{"formula": "OH-covered monoclinic HfO2(-111) (2.3 terminal OH nm⁻², 2.3 bridging OH nm⁻²)", "case": "band of the bend of OH bonded to two Hf (the higher in wavenumber of 2 such; one mode per cell) at the reacting site before the step O-H* + InMe3 → O-InMe2* + CH4, simulation cell of 1.3 nm²", "xc": "DFT-PBEsol", "remark": "such values missed their lab check in r2SCAN+rVV10", "harmonic frequency [cm^-1]": 1147}
{"formula": "amorphous InGaZnO4 with 6.9 OH per nm²", "case": "band of the bend of OH bonded to Ga and In (the 2nd highest in wavenumber of 4 such; one mode per cell) at the reacting site after the step O-H* + O-WF5* → (O)2WF4* + HF (earlier: WF6 binds at O-H and loses F as HF), 1.2 nm² cell", "xc": "r2SCAN+rVV10", "remark": "such values missed their lab check in r2SCAN+rVV10; one small patch, and a learned potential made the glass; the product may have lower forms", "harmonic frequency [cm^-1]": 1063, "harmonic wavenumber after deuteration (H → D) [cm^-1]": 790}
{"formula": "H/Si(110) (H-capped everywhere but the reacting site)", "case": "band of the Si-H stretch of SiH3 bonded to Si (2 modes per cell) at the reacting site after the step Si2H6(g) → Si2H5* + H* (at two bonded surface atoms (bare Si and bare Ge)), simulation cell of 1.3 nm²", "xc": "DFT-PBEsol", "remark": "the product may have lower forms", "ω_harm (intensity-weighted mean) [cm^-1]": 2134}
{"formula": "hexagonal gallium nitride", "case": "silicon-vacancy pair (Si_Ga–V_Ga), charge -1, C1 symmetry, local vibrational mode: the 6th highest of 6 found about its light atoms, in a phonon gap", "xc": "DFT (r2SCAN)", "remark": "its lab check passed, but had no case like this; the defect has a further local mode, which wasn't calculated", "harmonic vibrational frequency [cm^-1]": 404, "harmonic wavenumber for ²⁸Si → ³⁰Si isotopic substitution at the Si atom of the defect [cm^-1]": 398}
{"formula": "zinc-blende ZnS(110), with one H2S for each top Zn, a third of them split into SH and H", "case": "band of the bend of SH bonded to three Zn (the higher in wavenumber of 2 such; one mode per cell) at the reacting site after the step S-H* + HfCl4 → S-HfCl3* + HCl, 1.2 nm² cell", "xc": "r2SCAN+rVV10", "remark": "the product may have lower forms", "harmonic frequency [cm^-1]": 672, "harmonic wavenumber after deuteration (H → D) [cm^-1]": 484}
{"formula": "bare Mo(110) surface", "case": "band of the antisymmetric deformation of CH3 bonded to In (2 modes per cell) at the reacting site after the step InMe3 → InMe2* + Me*, simulation cell of 1.1 nm²", "xc": "r2SCAN+rVV10", "remark": "such values missed their lab check in r2SCAN+rVV10; the product may have lower forms", "ω_harm (intensity-weighted mean) [cm^-1]": 1438, "harmonic wavenumber after deuteration (H → D) [cm^-1]": 1043}
{"formula": "cubic aluminum arsenide", "case": "carbon-hydrogen pair (C_As–H_i), charge -2, C2v symmetry, local vibrational mode: the 9th highest of 14, mostly of atoms other than the defect's H and C, in a phonon gap", "xc": "DFT (r2SCAN)", "remark": "its lab check passed, but had no case like this", "harmonic vibrational frequency [cm^-1]": 302}
{"formula": "α-cristobalite SiO2(101) surface with 4.9 single silanol groups per nm²", "case": "band of the skeletal bend at CH bonded to two C and Ru (mixed with the bend of CH bonded to two C and Ru; skeletal bend at Ru bonded to five C and two O; the higher in wavenumber of 2 such; one mode per cell) at the reacting site before the step O-Ru(C5H5)* + H2O + H2O → O-Ru(OH)* + CpH + H2O (earlier: RuCp2 binds at O-H and loses Cp as CpH), simulation cell of 1.6 nm²", "xc": "rev-vdW-DF2", "remark": "such values missed their lab check in r2SCAN+rVV10", "harmonic frequency [cm^-1]": 799}